Computed values

EuPRbSe₄ (P2₁/m); r²SCAN+rVV10 shifted to the HSE06 gap; long-wavelength refractive index 2.35; high-frequency relative permittivity 5.52; RI at 589 nm 2.14; long-wavelength birefringence 0.210; Δn(589 nm) 0.189; direct optical absorption onset E_onset at 1 μm⁻¹ 1.62 eV
Na₂O₇P₂Zn (P4₂/mnm); r²SCAN shifted to the HSE06 gap; long-wavelength refractive index 1.55; high-frequency relative permittivity 2.41; RI at 589 nm 1.56; long-wavelength birefringence 0.004; Δn(589 nm) 0.004; νd 76
Cs₅Se₅U (C2/m); r²SCAN+rVV10 shifted to the HSE06 gap; long-wavelength refractive index 2.24; high-frequency relative permittivity 5.01; RI at 589 nm 2.58; long-wavelength birefringence 0.102; Δn(589 nm) 0.412; direct optical absorption onset E_onset at 1 μm⁻¹ 1.83 eV
Ac₂PuRb₃Se₆ (C2/m); r²SCAN+rVV10 shifted to the HSE06 gap; long-wavelength refractive index 2.05; high-frequency relative permittivity 4.22; RI at 589 nm 2.12; long-wavelength birefringence 0.101; Δn(589 nm) 0.121; νd 22